| formula | space group | case | functional | result | measured |
|---|---|---|---|---|---|
| monoclinic Co1 Ge2 Pt3 Si2 | Pm, #6 | - | PBE | D_calc 11.59 g/cc; ⟨dNN⟩ 2.406 Å; cell length a 5.546 Å; length of lattice vector b 3.603 Å; lattice parameter c 6.064 Å; ∠(a, c) of the conventional cell 90.11 ° | - |
| zinc-blende GaN | F-43m | +1.2% biaxial strain in the (001) plane | HSE06@PBE | calculated direct band gap 2.860 eV | unstrained GaN (zincblende, F-43m): band gap 3.3 eV (0 K, direct) |